DFT results

At the G₀W₀@r2SCAN level, monoclinic NdBr2Cl (Pm) (remark: 4f levels left out) shows a calculated minimum direct G0W0 band gap without excitonic effects of 5.90 eV.